Simulation summary

[DFT-r2SCAN] rock salt Ga0.75Sc0.25N with Al on 16.7% of the cation sites, stress-free, one quasi-random Ga28Sc12Al8N48 cell (remark: the same calculation in r2SCAN+rVV10 missed its lab check): energy relative to the wurtzite phase = 465.5 meV per formula unit
[DFT-r2SCAN] zinc-blende-type GaN alloyed with Mg and Hf at cation fractions of 16.7% and 16.7%, respectively, no applied stress, one SQS realization with cell contents Ga32Mg8Hf8N48 (remark: not checked against measurements): energy relative to the wurtzite phase = 26.1 meV per formula unit
[DFT-PBEsol] zinc blende GaN with Zn on 16.7% of the cation sites and Si on 16.7% of the cation sites, stress-free, one quasi-random Ga32Zn8Si8N48 cell (remark: not checked against measurements): energy relative to the wurtzite phase = -17.9 meV per formula unit
[DFT (LDA)] cubic zinc-blende ZnO with 25% of the cations substituted by Mg, no applied stress, one SQS realization with cell contents Zn36Mg12O48 (remark: not checked against measurements): energy relative to the wurtzite phase = 20.3 meV per formula unit
[DFT-r2SCAN] vacancy-compensated Si-doped rocksalt GaN (Si on 6.25% and vacancies on 2.08% of all cation sites), no applied stress, one SQS realization with cell contents Ga44Si3N48 (remark: the same calculation in r2SCAN+rVV10 missed its lab check): energy relative to the wurtzite phase = 889.0 meV per formula unit
[HSE06 on r2SCAN+rVV10 geometries] layered hexagonal (held flat) GaN with Sc on 25% of the cation sites, with the dopants filling adjacent basal planes in turn, stress-free, Ga36Sc12N48 cell (remark: not checked against measurements): energy relative to the wurtzite phase = 319.2 meV per formula unit
[DFT (LDA)] zinc blende AlN with O on 6.25% of the anion sites and compensating vacancies on 2.08% of the cation sites, Al47N45O3 supercell, zero stress (remark: not checked against measurements): energy relative to the wurtzite phase = 48.3 meV per formula unit
[DFT-PBEsol] zinc-blende-type AlN alloyed with Zn and Zr at cation fractions of 16.7% and 16.7%, respectively, no applied stress, one SQS realization with cell contents Al32Zn8Zr8N48 (remark: not checked against measurements): energy relative to the wurtzite phase = 33.5 meV per formula unit